Calculated properties

[r²SCAN] CrB₃P₅ in P3m1: net magnetic moment μ = 0.0 μB per atom
[r²SCAN] Cu₃AsS₄ in I4̄2m: net magnetic moment μ = 0.0 μB per atom
[r²SCAN+U] Li4V3O8 in P4332 (remark: the magnetic order is undecided): net magnetic moment μ = 0.2 μB per atom
[r²SCAN] KZnAs in P6̄m2: net magnetic moment μ = 0.0 μB per atom
[GGA-PBE] NiAs-type MnTe: net magnetic moment μ = 0.0 μB per atom
[r²SCAN] ZrCoSn in P-62m: net magnetic moment μ = 0.0 μB per atom
[r²SCAN] Sc₅Si₃ in P6₃/mcm: net magnetic moment μ = 0.0 μB per atom
[r²SCAN+U] LiCo₂F₆ in P312: net magnetic moment μ = 0.1 μB per atom
[r²SCAN+U] Fe₂O₃(OH) in C2/m (remark: the magnetic order is undecided): net magnetic moment μ = 0.6 μB per atom
[r²SCAN+rVV10] InReO₄F₂ in P1̄: net magnetic moment μ = 0.0 μB per atom
[GGA-PBE] NiTeSe in P3m1: net magnetic moment μ = 0.0 μB per atom
[r²SCAN+rVV10] Br₂·H₂O in Cmcm: net magnetic moment μ = 0.0 μB per atom
[r²SCAN] ScZrNi in Fmmm: net magnetic moment μ = 0.0 μB per atom
[r²SCAN+rVV10] Na₄Ba₃S₅ in R3̄m: net magnetic moment μ = 0.0 μB per atom
[r²SCAN] Cs₂PbCu₄S₄ in C2/m: net magnetic moment μ = 0.0 μB per atom
[r²SCAN+rVV10] CaMg₄ZnP₄ in Pm: net magnetic moment μ = 0.0 μB per atom
[r²SCAN+U] Na₂Ca₃V₂F₁₂ in C2/m: net magnetic moment μ = 0.0 μB per atom
[r²SCAN] NaNiFeO₄ in Pm (remark: the magnetic order is undecided): net magnetic moment μ = 0.4 μB per atom
[rev-vdW-DF2] BC₃ in R3̄m: net magnetic moment μ = 0.0 μB per atom
[GGA-PBE] Ba₂BiO in I4/m: net magnetic moment μ = 0.0 μB per atom
[r²SCAN] LiCrB4 in P6/mmm: net magnetic moment μ = 0.0 μB per atom
[r²SCAN] Sr4Ca2Au2Pb in Immm: net magnetic moment μ = 0.0 μB per atom
[r²SCAN+U] Ti₄F₉ in Pm3̄m (remark: the magnetic order is undecided): net magnetic moment μ = 0.5 μB per atom
[r²SCAN] CrOCl in Pmmn (remark: the magnetic order is undecided): net magnetic moment μ = 1.0 μB per atom
[r²SCAN] MoCrB₄ in P6̄m2: net magnetic moment μ = 0.0 μB per atom
[HSEsol] CdCl₂ in P3̄m1: net magnetic moment μ = 0.0 μB per atom
[GGA-PBE] YTaO₃(TeO₃) in P2₁: net magnetic moment μ = 0.0 μB per atom
[r²SCAN] Cs2CdTcCl6 in Fm-3m: net magnetic moment μ = 0.5 μB per atom
[r²SCAN] KZnScTe3 in Cmcm: net magnetic moment μ = 0.0 μB per atom
[GGA-PBE] Ti2Ta3Ru5 in R-3m: net magnetic moment μ = 0.0 μB per atom
[r²SCAN+rVV10] PbThF₆ in P321: net magnetic moment μ = 0.0 μB per atom
[r²SCAN] Fe₃Pt in P4/mmm: net magnetic moment μ = 2.3 μB per atom [measured: Fe3Pt (Cu3Au type, Pm-3m): saturation moment per atom 2.24 μB (0 K, ordered state)]